A neutral Si vacancy in α-cristobalite SiO$_2$ (P4$_1$2$_1$2) (24-site supercell) was studied in PBEsol, where its total spin magnetic moment of the cell equals 4 Bohr magnetons and its maximum local spin moment equals 0.723 Bohr magnetons.
The (100) surface of Sc5GaN6 (C2/m) (6.8 Å film) was studied in PBE, where its EA equals 2.81 eV.
A B atom occupying a C lattice site (site 2 of 2) in Si$_2$CGe (P3m1) (doped with 25% boron) was studied in GFN1-xTB (tight binding), where its density of states within about 0.4 eV of the Fermi energy equals 0.166 states/eV per atom.
Experiment gives bulk HfO2 (phase not stated) a smallest direct gap of 5.9 eV. Within PBEsol, t-HfO$_2$(100) surface (7.1-Å-thick slab) is found to have a calculated E$_g$ (direct) of 3.850 eV.
ZrS$_2$(010) surface (P2$_1$/c) (6.3-Å-thick slab) was studied in PBEsol, where its mean nearest-neighbour (NN) spacing equals 2.417 Å, its height difference between the highest and lowest nuclei in the film equals 5.005 Å and its shortest interatomic contact equals 2.347 Å.
The (010) surface of CoNi2Al3 (P21/m) (4.0 Å film) was studied in PBEsol, where its density of states within about 0.2 eV of the Fermi energy equals 0.821 states/eV per atom.
A neutral Ti vacancy (14-fold site) in Ti (P6/mmm) (36-atom cell, from the pure elements) was studied in PET-OMat-S (machine-learned potential), where its ΔE$_f$ equals 2.79 eV.
Within LDA, the (010) surface of BeZnSTe (Cm) (7.7 Å film) is found to have an EA of 3.42 eV.
Within PBEsol, a neutral Zr interstitial in Hf2ZrTiO8 (Pm) (24-atom cell, from the pure elements) is found to have a ΔE$_f$ of 2.58 eV.
Within optB88-vdW, a 2D sheet of Al$_2$SeS (R3m) (2-layer-thick film) (remark: doubtful) is found to have an EA of 4.20 eV.
WGeSi(110) surface (I4mm) (6.9-Å-thick slab) was studied in PBE (remark: doubtful: it includes the strain energy of another functional's geometry), where its surface energy per unit area equals 1.90 J/m2.
Neutral H in an interstitial position in SiGe$_3$N$_4$O$_2$ (P1) (30-atom host supercell, chemical potentials taken from the elemental phases) was studied in LAK (remark: doubtful: it includes the strain energy of another functional's geometry), where its ΔE$_f$ equals 2.51 eV.